First-principles data

| Compound | Space group | System | Functional | Remark | Interaction energy of the pair (negative for attraction) [eV] |
|---|---|---|---|---|---|
| B₃CaN₅PSr₄ | No. 123 | close pair | SevenNet-0 (machine-learned potential) | doubtful: the cells may differ in a second way, such as a distortion that only some of them made, so their differences needn't come from the stated change | 1.753 |
| Ag₃Rb₃SbSe₈ | No. 1 | middle pair | HSE12 | doubtful: it includes the strain energy of another functional's geometry | 0.227 |
| InN₇Sc₆SiY | No. 1 | far pair | HSE | doubtful: it includes the strain energy of another functional's geometry | -1.967 |
| As₂Ta₉Te₁₆ | No. 1 | far pair | r2SCAN+rVV10+SOC | doubtful: it includes the strain energy of another functional's geometry | 0.110 |